First-principles data

GGA-PBEsol gives B2 RuTi (under uniaxial strain of -1.5% in the [111] direction) a N(E) within ~0.2 eV of E_F of 0.253 states/eV per atom, a mean magnitude of the group velocity on the Fermi surface of 7.376 10⁵ m/s, an energy relative to the unstrained structure of 2.673 meV atom⁻¹ and a uniaxial stress (+ tensile, − compressive) of -3.832 GPa.
DFT-LDA gives PdCu5V2 (#115) a N(E) within ~0.2 eV of E_F of 1.023 states/eV per atom.
r²SCAN gives PdTiGe (#189) (under uniaxial strain of -1% in the [1-100] direction) a N(E) within ~0.2 eV of E_F of 0.498 states/eV per atom, an energy relative to the unstrained structure of 0.910 meV atom⁻¹ and a uniaxial stress (+ tensile, − compressive) of -1.647 GPa.
optB88-vdW predicts that A15 AuV3 (-0.75% (111) biaxial strain) has a N(E) within ~0.2 eV of E_F of 1.767 states/eV per atom.
r²SCAN gives Al5Ni3Pt2 (#12) a N(E) within ~0.2 eV of E_F of 0.371 states/eV per atom.
WC predicts that Zn5Ag (#123) has a N(E) within ~0.2 eV of E_F of 0.271 states/eV per atom.
DFT-LDA predicts that ordered Zr0.5Ti0.5Se2 (#10) (-3% biaxial strain parallel to (001), zero out-of-plane strain) has a N(E) within ~0.2 eV of E_F of 0.251 states/eV per atom, an energy relative to the unstrained structure of 14.36 meV atom⁻¹ and an avg. in-plane stress (+ = tension) of -3.806 GPa.
r²SCAN predicts that Ti5Ta3 (#155) (at the lattice parameters of Ta3W5) has a N(E) within ~0.2 eV of E_F of 1.373 states/eV per atom.
GGA-PBEsol predicts that HfZr2NiSi4 (Pm) (-1.5% biaxial strain in the (010) plane) has a N(E) within ~0.2 eV of E_F of 0.488 states/eV per atom, an energy relative to the unstrained structure of 4.573 meV atom⁻¹ and an avg. in-plane stress (+ = tension) of -3.099 GPa.
TASK gives Rh2Rb3CsSb4 (#38) (remark: doubtful) a N(E) within ~0.2 eV of E_F of 0.444 states/eV per atom.
DFT-LDA predicts that In4PSb3 (R3m) (-0.75% uniaxial strain along [0001]) has a N(E) within ~0.2 eV of E_F of 0.054 states/eV per atom.
GGA-PBEsol gives Al3Co3MoW (#25) (remark: doubtful: it relaxed to a cell whose proportions differ from the given one's by over 8%) a N(E) within ~0.2 eV of E_F of 0.948 states/eV per atom, a spin polarization near the Fermi level of -10.30 % and a highest spin moment of any atom of 0.616 μ_B.
r²SCAN gives Mn4PdNi (Amm2) a N(E) within ~0.2 eV of E_F of 1.080 states/eV per atom.
r²SCAN predicts that ZnRu (#123) (at the lattice parameters of FeZn) has a N(E) within ~0.2 eV of E_F of 1.152 states/eV per atom and a mean magnitude of the group velocity on the Fermi surface of 4.442 10⁵ m/s.
r²SCAN+rVV10 predicts that CrSeS (#156) has a N(E) within ~0.2 eV of E_F of 0.506 states/eV per atom, a mean magnitude of the group velocity on the Fermi surface of 4.204 10⁵ m/s, a spin polarization near the Fermi level of 57.17 %, a Hill-averaged shear modulus G_H of 24.45 GPa, a Hill-averaged Young's modulus of 62.82 GPa and an elastic stiffness c11 of 121.7 GPa.
HSE predicts that Al5AgTi4 (#123) has a N(E) within ~0.2 eV of E_F of 0.398 states/eV per atom.
TPSS predicts that Bi2O2Te (#139) has a N(E) within ~0.2 eV of E_F of 0.059 states/eV per atom.
HSE predicts that BaSrIrMg (R3m) has a N(E) within ~0.2 eV of E_F of 0.638 states/eV per atom.
SOGGA predicts that MgCd3Se3Te (Pmm2) (+1% biaxial strain in the (001) plane, other dimensions held) has a N(E) within ~0.2 eV of E_F of 0.210 states/eV per atom, an energy relative to the unstrained structure of 1.840 meV atom⁻¹ and an avg. in-plane stress (+ = tension) of 1.485 GPa.
MS-B86bl gives MnInMgCl6 (#149) a N(E) within ~0.2 eV of E_F of 0.126 states/eV per atom, a spin polarization near the Fermi level of -43.17 % and a highest spin moment of any atom of 4.444 μ_B.
rev-vdW-DF2 gives Pd2V (#71) a N(E) within ~0.2 eV of E_F of 0.830 states/eV per atom and a mean magnitude of the group velocity on the Fermi surface of 4.042 10⁵ m/s.
DFT-LDA gives Au2Ag5 (#139) (+2% biaxial strain parallel to (100), zero out-of-plane strain) (remark: doubtful: the k-mesh, or the interpolation on it, may be too coarse) a N(E) within ~0.2 eV of E_F of 0.241 states/eV per atom.
HSE gives ZnLaCa (#107) a N(E) within ~0.2 eV of E_F of 0.641 states/eV per atom and a mean magnitude of the group velocity on the Fermi surface of 3.905 10⁵ m/s.
EV93 gives FeMn3Y2Si4 (#115) (+3% shear, axes [001] and [110]) a N(E) within ~0.2 eV of E_F of 0.515 states/eV per atom, a spin polarization near the Fermi level of -19.29 % and a highest spin moment of any atom of 2.140 μ_B.
optB88-vdW predicts that CoCuSe2 (#115) (at the lattice parameters of MnCoSe2) has a N(E) within ~0.2 eV of E_F of 1.104 states/eV per atom, a mean magnitude of the group velocity on the Fermi surface of 2.283 10⁵ m/s, a spin polarization near the Fermi level of -35.98 % and a highest spin moment of any atom of 1.697 μ_B.
TASK predicts that NiPdGe2 (#11) has a N(E) within ~0.2 eV of E_F of 0.310 states/eV per atom.
HSE gives CuCd7 (#69) (at the lattice parameters of Ag7Cu) a N(E) within ~0.2 eV of E_F of 0.274 states/eV per atom.
r²SCAN+rVV10 gives WOCl2 (#12) (P = 1.5 GPa) a N(E) within ~0.2 eV of E_F of 0.238 states/eV per atom.
r²SCAN gives W3Ta2 (#166) (under uniaxial strain of -1.5% in the [0001] direction) a N(E) within ~0.2 eV of E_F of 0.521 states/eV per atom, an energy relative to the unstrained structure of 2.616 meV atom⁻¹ and a uniaxial stress (+ tensile, − compressive) of -3.747 GPa.
TPSS predicts that Au2Mo (#191) has a N(E) within ~0.2 eV of E_F of 1.008 states/eV per atom, a mean magnitude of the group velocity on the Fermi surface of 3.063 10⁵ m/s, a spin polarization near the Fermi level of 32.62 % and a highest spin moment of any atom of 0.526 μ_B.
DFT-LDA gives Pt5InAl4 (P4/mmm) a N(E) within ~0.2 eV of E_F of 0.300 states/eV per atom.
BLYP gives PdCo2Ti3Si3 (#38) a N(E) within ~0.2 eV of E_F of 0.891 states/eV per atom.